Simulation summary

Calculations on the reaction [C2H2N3]* + Mo(CO)6 → [C2H2N3]Mo(CO)5* + CO at a full inhibitor layer of 1,2,4-triazole (bound by triazole + OH* → C2H2N3* + H2O; 2.7 per nm²), less one molecule per cell, on OH-terminated amorphous Al2O3 (7.2 OH nm⁻²) (supercell area of 1.11 nm²) with optB88-vdW//r2SCAN+rVV10 (remark: not checked against measurements; one patch of a glass that a learned potential made; the separated products may be too high; the slab has a lower form) yield an overall reaction energy, separated reactants to separated products of 0.10 eV.